Simulation summary

| Crystal | Space group | Functional | Result |
|---|---|---|---|
| BaGdAgSe3 | Cmcm | r2SCAN+rVV10 | average volume per atom 27 Å³ per atom |
| CsCu2Mn3Te6 | C2/m | r2SCAN+rVV10 | (ρλ)_max (worst transport axis) 60.5 ×10⁻¹⁶ Ω m²; transport spin polarization 96 % |